Hf3N6Sc2Y [C2/m, #12]
functional: PBEsol
heat of formation: -2.1 eV per atom

CaGa11Pd [P-1, #2], neutral V(Ga) center (10-fold site), supercell size: 26 atoms
functional: r2SCAN
mean radial shift ⟨Δr⟩ of the defect's first neighbours (negative if inward): -0.169 Å
maximum atomic displacement in the host lattice: 0.313 Å

Cs2F5Mo [P4/mmm, #123], neutral V(F) center (5-fold site), supercell size: 32 atoms
functional: HSE06
calculated largest energy gap near the Fermi level: 2.693 eV
calculated occupied-unoccupied gap: 2.693 eV
net spin magnetisation per cell: 1 Bohr magnetons
largest local magnetic moment (spin contribution): 3.050 Bohr magnetons

Zr2Ga [P63/mmc], neutral Ga vacancy, 36-atom cell, Ga-rich
functional: HSE06
remark: doubtful: it includes the strain energy of another functional's geometry
E_form: 3.8 eV

Ba2MgMoO6 [Fm-3m], Au substituting for Mg, 1 in 4
functional: PBEsol
calculated occupied-unoccupied gap: 0.000 eV

Ag5CuTi4 [Amm2, #38]
functional: r2SCAN
theoretical density: 7.928 g/cc
average distance from each atom to its closest neighbor: 2.777 Å
length of lattice vector a: 4.758 Å
unit-cell parameter b: 4.758 Å
c: 14.70 Å
mean bond length at the Cu site for 14-fold coordination: 2.958 Å

LiLa2FeO6 [R-3], Cd substituting for Fe, 1 in 4
functional: PBEsol+SOC
remark: not the ground state
calculated occupied-unoccupied gap: 0.000 eV

GaMn6Sn5Zr [P-6m2, #187], neutral V(Sn) center (site 1 of 4), 39-atom cell, μ_i = μ_i(pure element)
functional: r2SCAN+rVV10
remark: doubtful: it includes the strain energy of another functional's geometry
E_form: 1.9 eV

AuNiSb [F-43m], Ag substituting for Au, 1 in 8
functional: PBEsol
N(E) within ~0.4 eV of E_F: 0.551 states/eV per atom

BiInPd2Sb [C2/m, #12]
functional: PBEsol
V/N: 22 Å3/atom

BeTe [F-43m], Br substituting for Te, 1 in 27
functional: HSE06
calculated largest energy gap near the Fermi level: 2.531 eV
calculated occupied-unoccupied gap: 0.000 eV
measured: undoped BeTe (F-43m): band gap 2.8 eV (indirect)

Co2Si3TiZr2 [Cmc2_1, #36]
functional: r2SCAN+rVV10
N(E) within ~0.4 eV of E_F: 0.731 states/eV per atom

C3TaVW [P3m1, #156], (11-20) surface, 9.2 Å thick
functional: SG4
N(E) within ~0.2 eV of E_F: 0.431 states/eV per atom

LaN2Rh2Sr [P-4m2, #115], neutral N(i) center, supercell size: 24 atoms
functional: r2SCAN-L
N(E) within ~0.4 eV of E_F: 0.466 states/eV per atom

full-Heusler Fe2SiTi
functional: r2SCAN+rVV10
V/N: 11 Å3/atom

CN4NbTi4 [R3m, #160], neutral V(Ti) center (site 3 of 4), 40-atom cell, μ_i = μ_i(pure element)
functional: r2SCAN
remark: doubtful
E_form: 3.0 eV

Bi2SbTe [R-3m], (11-20) surface, 11.5 Å film
functional: HSEsol
remark: doubtful
N(E) within ~0.2 eV of E_F: 0.189 states/eV per atom

Ag2GeHgS3Te [Cm, #8], (0 1 0) surface, 12.0 Å thick
functional: WC
ionization energy: 5.6 eV

Ti2Sn [P63/mmc], Li substituting for Sn, 1 in 12
functional: HSE06
remark: doubtful
substitution energy: 2.2 eV

Ge6Ni6Ti [P6/mmm, #191], (10-11) surface, 7.5 Å thick
functional: r2SCAN
N(E) within ~0.2 eV of E_F: 0.726 states/eV per atom
largest local magnetic moment (spin contribution): 0.009 Bohr magnetons

Mg2Pd4Sn3, (001)-cut slab, approximately 9 Å in thickness, {0001}-oriented in the parent hexagonal frame, silicon in place of the outermost tin
functional: r2SCAN
N(E) within ~0.2 eV of E_F: 0.390 states/eV per atom

RhPd4Pt4 [Cm]
functional: r2SCAN
V/N: 15 Å3/atom

BiInS2, (100)-cut slab, ca. 12 Å thick, in the ordered crystal's own setting, outermost S sites occupied by Se
functional: HSE06
calculated band-gap energy: 0.0 eV

MoTa2W [F-43m, #216], Ag(Mo) center, 1 out of 8
functional: r2SCAN+SOC
remark: doubtful
substitution energy: 2.3 eV